Computed values

When IrZn4 (C2/m) is calculated with the learned potential PET-MAD, at its own relaxed structure and not DFT's, the MLIP-relaxed volume is 13.68 Å³/atom, the E_f (MLIP energies, MLIP-relaxed geometries) is -0.214 eV/atom and the machine-learned force field energy above the hull of competing phases at MLFF-optimised geometries is 65 meV/atom. We ran the learned potential PET-MAD, at its own relaxed structure and not DFT's on SrGa2GeN4 (P3121) and found that its MLIP-relaxed volume is 12.75 Å³/atom, its E_f (MLIP energies, MLIP-relaxed geometries) is -0.618 eV/atom and its machine-learned force field energy above the hull of competing phases at MLFF-optimised geometries is 77 meV/atom.